bare β-Si3N4(0001), C atom (bonded to 2 O, and to N of the surface) of intact adsorbed CO2, coverage 0.67 per nm² | r2SCAN ΔSCF on r2SCAN+rVV10 geometries (remark: its lab check passed, but had no case like this; the surface is metastable, as it has a lower form; less sure, as electrons probably drifted into a level that the hole pulls down) | C 1s BE (vs. E_vac of the adsorbate-free surface, one-point calibration to experiment): 295.53 eV
amorphous In-Zn oxide (In:Zn = 1:2), O atom (bonded to 2 In and 2 Zn; 2.78 Å from the defect) at an O vacancy (charge 0; the missing O was bonded to 5 Zn; nearest metals Zn at 1.7 Å, Zn at 1.8 Å, Zn at 2.0 Å, Zn at 2.1 Å and Zn at 2.5 Å) | HSE06 on r2SCAN geometries (remark: such values missed their lab check; a learned potential made the glass; it may ionize in a larger cell) | ¹⁷O QCC (C_Q): -1.55 MHz
excess Ru atom in non-crystalline Y2O3, EF at midgap | r2SCAN+rVV10 on r2SCAN geometries (remark: not checked against measurements; a learned potential made the glass) | thermodynamically stable charge state: 2 e
a single Al adatom on Ru(10-10) | PBEsol | distance to the closest Ru atom at the energetically most favorable site: 2.54 angstrom | height above the topmost atom of the clean surface at the most stable adsorption site: 1.44 angstrom | q_Bader at the most stable adsorption site: 1.13 e | abs(ms) of the adatom from Hirshfeld partitioning, lowest-energy adsorption site: 0.00 Bohr magnetons
gas-phase reaction NbCl5(NCMe) → NbCl5 + MeCN, NCMe: acetonitrile | a collision-limit estimate on ωB97M-V//PBE0-D3(BJ) (remark: not checked against measurements) | log10 k∞ (s⁻¹), upper bound, 200 °C: 9.7 | log10 k∞ (s⁻¹), upper bound, 300 °C: 11.1 | log10 k∞ (s⁻¹), upper bound, 400 °C: 12.0
Si vacancy near the interface of a HfO2/SiO2 stack on Si(110), 4.4 Å into the Si from interface 4, the lower (110) face of Si against SiO2, at a site bonded to 4 Si | HSE06 (remark: one site in one model) | total spin moment in charge state +2: 0.00 Bohr magnetons | shortest Si–Si internuclear distance across the vacancy with defect charge q = +2: 2.89 angstrom
tin-doped o-HfO2 (Pbcn), dopant content 6.25% of cation sites, εxx = εyy = +2% referred to the polar phase's (111) plane, this phase's own lowest-energy orientation, one SQS realization, Hf30Sn2O64 | r2SCAN+rVV10 (remark: not checked against measurements) | short lattice constant of the pseudocubic cell: 4.989 angstrom | intermediate pseudocubic lattice constant: 5.176 angstrom | max(apc, bpc, cpc): 5.541 angstrom
α-quartz SiO2(0001) surface with 9.7 F atoms/nm², etch step (*O)SiF3 + H2O(g) → *OH + SiF3(OH)(g) (H2O breaking the last Si-O back bond; once the site has reacted with 1 HF), computational cell spanning 1.44 nm² in the surface plane | RPBE//r2SCAN+rVV10 (remark: not checked against measurements) | reactant adsorption energy (negative if bound): 0.01 eV | ΔE_rxn with reactants and products at infinite separation: -0.37 eV | E(adsorbed products) − E(separated reactants): -0.22 eV | E_des of the gaseous product: -0.15 eV
bromellite (BeO), B_Be, total spin moment of 1 μB in the -2 charge state and 0 μB in the -3 charge state, with a metastable structure in the -2 charge state | HISS (remark: one charge is never the lowest (negative U); one vibration describes it poorly; such values missed their lab check) | dimensionless Huang–Rhys coupling constant S for the defect relaxing in charge state -2 from its charge -3 geometry: 36 | effective phonon frequency ħΩ for charge state -2 in the -2/-3 configuration coordinate diagram: 67 meV | dimensionless Huang–Rhys coupling constant S for the defect relaxing in charge state -3 from its charge -2 geometry: 33 | effective phonon frequency ħΩ for charge state -3 in the -2/-3 configuration coordinate diagram: 73 meV | emission linewidth at 0 K for hole capture by the -3 charge state: 0.74 eV
GaN, (Fe_Ga + Sn_Ga) complex, charge +1, spin 5/2, about Cs symmetry, nucleus: Ga with 4 N at 1.92 to 1.97 Å, 3.23 Å from the atom with the most spin, mean of 2 alike | PBEsol on HSE06 geometries | ∫(ρ↑ − ρ↓) dV over the atom's Voronoi cell: 0.014 electrons
Si dangling bond (two C, one N back bonds) with the Si exchanged for P, near the nitrided SiO₂–4H-SiC(112̄0) interface, interface 1, depth 0.7 Å on the 4H-SiC side | TASK (remark: one site in one model; the same calculation in HSE06 missed its lab check) | (+1/0) charge transition level above the VBM of 4H-SiC: 0.27 eV
bare Pd(111), Si atom (in SiH; bonded to H, and to 3 Pd of the surface) of reacted SiH4 (split into SiH (on Pd) and 3 × H (on Pd)), coverage 0.95 per nm² | PBEsol ΔSCF on r2SCAN+rVV10 geometries (remark: not checked against measurements; other products may be lower) | shift in Si 2p3/2 core ionisation energy (binding energy plus adsorbate-free surface work function) relative to silicon attached to 4 H in SiH4 gas: -2.11 eV